Computed values

Cs2SnSb2 in C2/c, Si_Sb, 1 in every 12 substituted by MACE-MPA-0 (machine-learned potential) -> energy of substitution 1.35 eV
Ag2AlGaTe4 in I-4, Zn_Al, 1 in every 4 substituted by r²SCAN -> energy of substitution 0.82 eV
Nb4AuSiC2 in P-6m2, P substituting for C, 1 in 8 by vdW-DF2 (remark: doubtful: it includes the strain energy of another functional's geometry) -> energy of substitution 1.03 eV
Ga7Te10 in R32, Al_Te (site 1 of 5), 1 in every 20 substituted by PBEsol -> energy of substitution 1.95 eV
epsilon-molybdenum(VI) oxide, Ga_Mo, 1 in every 8 substituted by rVV10 -> energy of substitution 4.92 eV
dinickel germanide in P6_3/mmc, Ga_Ni (11-fold site), 1 in every 24 substituted by r²SCAN (remark: doubtful: it includes the strain energy of another functional's geometry) -> energy of substitution 1.46 eV
Cu2CrGaO4 in C2/m, Co substituting for Cu, 1 in 8 by HSE06 (remark: doubtful: it includes the strain energy of another functional's geometry) -> energy of substitution -0.02 eV
ZrNi2Ge3 in I4/mmm, Bi_Ge (5-fold site), 1 in every 12 substituted by r2SCAN+SOC -> energy of substitution 2.07 eV
Ba2LaTaO6 in R-3, Sn_La, 1 in every 4 substituted by r²SCAN -> energy of substitution 6.21 eV
Hf4RhZn in P4/mmm, Ti substituting for Hf (13-fold site), 1 in 16 by PBEsol -> energy of substitution 0.20 eV
Au8Al3 in R-3c, Ge_Al (site 3 of 3), 1 in every 12 substituted by PBEsol -> energy of substitution 1.47 eV
CaGe2O5 in P-1, Ag_Ge (site 3 of 3), 1 in every 8 substituted by PBEsol -> energy of substitution 7.58 eV